additional Al atom in F-doped silica glass (SiOF) with 7% F, charge state +3, ground-state site in each structural model, averaged over models / DFT (r2SCAN) (remark: this method missed its lab check; the glass is a bond-switching model) / nearest-neighbor distance of Al 1.73 Å
amorphous HfO2 with one added Al atom, charge state +3, ground-state site in each structural model, averaged over models / DFT (r2SCAN) (remark: this method missed its lab check; a learned potential made the glass) / nearest-neighbor distance of Al 1.81 Å
amorphous CaMgSi2O6 with one added Al atom, charge state +3, ground-state site in each structural model, averaged over models / DFT (r2SCAN) (remark: this method missed its lab check; a learned potential made the glass) / nearest-neighbor distance of Al 1.77 Å
elemental ruthenium [#194], Al_Ru at the prismatic ⟨a⟩ edge dislocation, b = 1/3⟨11-20⟩, ξ ∥ [0001], gliding on (1-100), periodic images of the defect 8.5 Å apart along the line / DFT-PBEsol / shortest interatomic distance to Al at the core 2.58 Å / net charge of Al at the dislocation core from Löwdin population analysis -0.51 e / lowest-energy site to core center distance 1.6 Å / ΔV/V (Voronoi) of its most favorable site in the clean core 21.2 %
carborundum [#186], Al_Si at the Si core of the basal-plane 90° Shockley partial dislocation, 4H polytype, Burgers vector 1/3⟨1-100⟩, line along ⟨11-20⟩, glide plane (0001), core structure: glide set, with the double-period reconstruction, one defect per 12.3 Å of line / DFT (r2SCAN) / distance between Al and its closest neighboring atom at the core, charge -1 2.02 Å / Löwdin charge on Al at the dislocation core in charge state -1 0.83 e / core-centre distance of the minimum-energy site, charge -1 2.0 Å / percentage excess in Voronoi volume, in the pristine core, at its preferred site in charge state -1 8.1 %
molybdenum [#229], Al solute substituting for Mo at the edge dislocation with Burgers vector 1/2⟨111⟩, slip vector 1/2⟨111⟩ on (110), line sense along ⟨112⟩, one defect per 7.7 Å of dislocation length / DFT-PBEsol / shortest interatomic distance to Al at the core 2.49 Å / net charge of Al at the dislocation core from Löwdin population analysis -0.62 e / lowest-energy site to core center distance 0.7 Å / ΔV/V (Voronoi) of its most favorable site in the clean core -3.3 %
amorphous GeO2 with one added Al atom, charge state +2, ground-state site in each structural model, averaged over models / DFT (r2SCAN) (remark: this method missed its lab check; a learned potential made the glass) / nearest-neighbor distance of Al 1.73 Å